Simulation summary

r2SCAN + Kubo-Greenwood on PBEsol geometries predicts that Mg randomly substituted for Ru in ruthenium monoaluminide (Pm-3m) (mean over directions with stationary atoms, defect-to-lattice-site ratio 2.8:100, or 6% of the ruthenium positions) has a residual (zero-temperature) resistivity of 23.2 μΩ-cm and a ratio of residual resistivity ρ_0 to defect content of 8.2 μΩ cm per % of sites.